Formula	Symmetry	Case	Method	Remark	Result
monoclinic HfO2	-	Ba_Hf–V_O complex, charge +1, spin 1/2, on the O site with 3 Hf at a mean 2.08 Å, about C1 symmetry, nucleus: Hf with 7 O at 2.06 to 2.25 Å, 3.39 Å from the atom with the most spin	r²SCAN on HSE06 geometries	this charge is never the stable one	net spin on the atom (in its Voronoi cell) -0.003 electrons
GaP	-	Si_Ga–V_P complex, charge -1, spin 1/2, about C1 symmetry, nucleus: Ga with 3 P at 2.39 to 2.41 Å, with the most spin	r²SCAN on HSE06 geometries	a lower, rearranged state exists	net spin on the atom (in its Voronoi cell) 0.386 electrons
low quartz (SiO2)	-	Al_Si–Li_i complex, charge -1, spin 1/2, about C1 symmetry, nucleus: O with 2 Si at 1.66 to 1.73 Å and 1 Li at 1.83 Å, 1.73 Å from the atom with the most spin	r²SCAN on HSE06 geometries	this charge is never the stable one	net spin on the atom (in its Voronoi cell) 0.177 electrons
InP	-	N_P–V_In complex, charge -2, spin 1/2, about Cs symmetry, nucleus: P with 4 In at 2.56 to 2.58 Å, 4.04 Å from the atom with the most spin	r²SCAN on HSE06 geometries	-	net spin on the atom (in its Voronoi cell) 0.042 electrons
wurtzite ZnO	P63mc	Ag on Zn's site next to a vacancy of Zn, charge 0, spin 1/2, about Cs symmetry, nucleus: Ag with 4 O at 1.89 to 2.29 Å, part of the defect, 4.58 Å from the atom with the most spin	r²SCAN on HSE06 geometries	-	net spin on the atom (in its Voronoi cell) 0.000 electrons
hexagonal La2O3	No. 164	Al_La–F_O complex, charge 0, spin 1/2, on the O site with 6 La at a mean 2.73 Å, about C1 symmetry, nucleus: F with 5 La at 2.56 to 2.91 Å and 1 O at 2.94 Å, part of the defect, 2.72 Å from the atom with the most spin	DFT-HSE06	the cell is far too small for this state	net spin on the atom (in its Voronoi cell) 0.002 electrons
diamond (C)	-	point defect Co_C, charge -2, spin 3/2, about Td symmetry, nucleus: Co with 4 C at 1.78 Å, part of the defect and with the most spin	PBEsol on HSE06 geometries	-	net spin on the atom (in its Voronoi cell) 1.581 electrons
β-Si3N4	-	point defect Se_N, charge +2, spin 1/2, on the N site with 3 Si at a mean 1.73 Å, about C3h symmetry, nucleus: Si with 4 N at 1.72 to 1.74 Å, 4.4 Å from the atom with the most spin, mean of 6 alike	PBEsol on HSE06 geometries	-	net spin on the atom (in its Voronoi cell) 0.000 electrons
Si	-	substitutional gold complexed with an interstitial vanadium atom, charge 0, spin 1, about C3v symmetry, nucleus: Si with 3 Si at 2.32 to 2.33 Å and 1 Au at 2.34 Å, 4.92 Å from the atom with the most spin	DD-PBE0 on HSE06 geometries	-	net spin on the atom (in its Voronoi cell) -0.088 electrons
monoclinic Ga2O3	-	Hf_Ga–Li_Ga complex, charge 0, spin 1/2, on the Ga site with 6 O at a mean 2.00 Å and the Ga site with 6 O at a mean 2.00 Å, about C1 symmetry, nucleus: Hf with 6 O at 1.93 to 2.23 Å, part of the defect, 4.73 Å from the atom with the most spin	PBEsol on HSE06 geometries	-	net spin on the atom (in its Voronoi cell) 0.000 electrons
wurtzite AlN	P63mc	Hf on Al's site next to Zr on Al's site, charge 0, spin 1, about Cs symmetry, nucleus: Zr with 5 N at 2.09 to 2.79 Å, part of the defect and with the most spin	r²SCAN on HSE06 geometries	the ground state is unsure	net spin on the atom (in its Voronoi cell) 0.747 electrons
Ge	-	N_Ge–O_i complex, at the measured lattice, charge 0, spin 1/2, about C1 symmetry, nucleus: Ge with 4 Ge at 2.45 Å, 4.03 Å from the atom with the most spin, the higher in isotropic coupling's size of 2 such	DFT-HSE06	-	net spin on the atom (in its Voronoi cell) 0.035 electrons; net s spin on the atom (in its PAW sphere) 0.004 electrons; net p spin on the atom (in its PAW sphere) 0.016 electrons; net d spin on the atom (in its PAW sphere) 0.001 electrons
zircon-type HfSiO4	-	F_O–V_O complex, charge -2, spin 1/2, about Cs symmetry, nucleus: O with 1 Si at 1.62 Å and 2 Hf at 2.11 to 2.25 Å, 3.91 Å from the atom with the most spin, mean of 2 alike	r²SCAN on HSE06 geometries	-	net spin on the atom (in its Voronoi cell) 0.023 electrons
monoclinic ZrO2	-	La_Zr–Nb_Zr complex, charge +1, spin 1/2, about C1 symmetry, nucleus: Nb with 7 O at 1.87 to 2.30 Å, part of the defect, 4.65 Å from the atom with the most spin	PBEsol on HSE06 geometries	a lower, rearranged state exists	net spin on the atom (in its Voronoi cell) 0.000 electrons
4H-SiC	-	point defect Ag_Si, 4H polytype, charge +1, spin 1, on the hexagonal site of Si, about C1 symmetry, nucleus: Ag with 4 C at 2.12 to 2.15 Å, part of the defect, 2.14 Å from the atom with the most spin	r²SCAN on HSE06 geometries	-	net spin on the atom (in its Voronoi cell) 0.292 electrons
HfZrO4	Pc	C on O's site next to C on O's site, polar orthorhombic phase, Hf and Zr in alternate (001) planes, charge +1, spin 1/2, on the O site with 2 Hf and 2 Zr at a mean 2.19 Å and the O site with 2 Hf and 2 Zr at a mean 2.19 Å, about C1 symmetry, nucleus: Zr with 5 O at 2.04 to 2.25 Å and 2 C at 2.24 to 2.27 Å, 2.24 Å from the atom with the most spin	PBEsol on HSE06 geometries	this charge is never the stable one	net spin on the atom (in its Voronoi cell) 0.140 electrons